First-principles data

## Nb3AsP2 (No. 8), Cm-ordered, unlike-pair fraction 42%
PBEsol results
formation energy per atom: -0.99 eV atom⁻¹